{"compound": "Rb2SiH5F", "space_group": "I4mm", "method": "DFT-HSE06", "mean atomic volume [Å³/atom]": 16}
{"compound": "Au2Cu3NiIn2", "space_group": "Amm2", "method": "MACE-MPA-0 (machine-learned potential)", "mean atomic volume [Å³/atom]": 16}
{"compound": "NaLiTiTeO6", "space_group": "R3", "method": "BEEF-vdW", "mean atomic volume [Å³/atom]": 13}
{"compound": "NiPt2PdSi4", "space_group": "Pm", "method": "DFT (LDA)", "mean atomic volume [Å³/atom]": 14}